Computed values

Task: estimate the HSE06+D3(BJ) result for a sheet of PtS2 [P63mc] (4 layers).
Answer: share of 589 nm light that the free film absorbs 0.941 % and share of 193 nm light that the free film absorbs 19.61 %

Q: What does mTASK give for the (001) surface of rock-salt KBr [Fm-3m] (16.4 Å film) (remark: doubtful)?
A: The share of 589 nm light that the free film absorbs is 0.000 % and the share of 193 nm light that the free film absorbs is 0.004 %.

Q: What does HSE06 give for lead metastannate (1 0 0) [C2/m, No. 12] (thickness t = 6.3 Å)?
A: The share of 589 nm light that the free film absorbs is 0.000 % and the share of 193 nm light that the free film absorbs is 7.209 %.

Task: estimate the HSEsol result for SiN₂ (0 0 1) [Pa3̄, No. 205] (thickness t = 4.4 Å).
Answer: share of 589 nm light that the free film absorbs 0.000 % and share of 193 nm light that the free film absorbs 3.773 %

Task: estimate the HSE12 result for LiCaSb (0 0 1) [Pnma, No. 62] (thickness t = 16.4 Å).
Answer: share of 589 nm light that the free film absorbs 8.260 % and share of 193 nm light that the free film absorbs 19.73 %

Task: estimate the HISS result for a film with its surfaces parallel to the (100) planes of Rb₂AuCuTe₂ (about 8 Å thick, orientation given in the ordered crystal's axes, with potassium in place of the outermost rubidium) (remark: doubtful).
Answer: share of 589 nm light that the free film absorbs 0.001 %

Q: What does r2SCAN+rVV10 give for a sheet of WReS2Se2 [Cm] (1 layer)?
A: The share of 589 nm light that the free film absorbs is 4.644 % and the share of 193 nm light that the free film absorbs is 14.97 %.

Task: estimate the PBEsol result for ScAgSn (112̄0) [P6̄m2, No. 187] (thickness t = 9.3 Å).
Answer: share of 589 nm light that the free film absorbs 17.21 % and share of 193 nm light that the free film absorbs 10.03 %

Q: What does r2SCAN+D3(BJ) give for a 2D slab of boron monoselenide [R3̄m, No. 166] (2L)?
A: The share of 589 nm light that the free film absorbs is 0.000 % and the share of 193 nm light that the free film absorbs is 40.37 %.

Q: What does SOGGA give for the (001) surface of CdO [Fm-3m] (7.1 Å film)?
A: The share of 589 nm light that the free film absorbs is 2.928 % and the share of 193 nm light that the free film absorbs is 6.791 %.

Q: What does rev-vdW-DF2 give for a 2D slab of SnPtS₂Se₂ [C2/m, No. 12] (1 monolayer)?
A: The share of 589 nm light that the free film absorbs is 7.270 % and the share of 193 nm light that the free film absorbs is 12.64 %.

Q: What does r2SCAN+rVV10 give for a 2D slab of WMoSTe₃ [P2₁/m, No. 11] (1 monolayer)?
A: The share of 589 nm light that the free film absorbs is 10.33 % and the share of 193 nm light that the free film absorbs is 9.719 %.

Task: estimate the r2SCAN result for Ga₃NP₂ (1 0 0) [I4̄m2, No. 119] (thickness t = 5.5 Å).
Answer: share of 589 nm light that the free film absorbs 2.506 % and share of 193 nm light that the free film absorbs 15.28 %

Task: estimate the rev-vdW-DF2 result for a 2D slab of CaPS₃ [C2/m, No. 12] (2L).
Answer: share of 589 nm light that the free film absorbs 0.000 % and share of 193 nm light that the free film absorbs 21.96 %

Q: What does HSE06 give for Zn₂HfO₄ (0 1 0) [Pbam, No. 55] (thickness t = 14.4 Å)?
A: The share of 589 nm light that the free film absorbs is 0.000 % and the share of 193 nm light that the free film absorbs is 7.651 %.

Q: What does PBEsol give for Ta₂Nb (101̄0) [P3̄m1, No. 164] (thickness t = 16.1 Å) (remark: doubtful: two programs disagree under PBEsol)?
A: The share of 589 nm light that the free film absorbs is 22.54 %.

Task: estimate the HSE06 result for mercury sulfide (1 0 0) [Pmn2₁, No. 31] (thickness t = 15.3 Å).
Answer: share of 589 nm light that the free film absorbs 2.193 % and share of 193 nm light that the free film absorbs 23.92 %

Q: What does HSE06+D3(BJ) give for a 2D slab of scandium tantalate [P2/m, No. 10] (2L)?
A: The share of 589 nm light that the free film absorbs is 0.000 % and the share of 193 nm light that the free film absorbs is 18.41 %.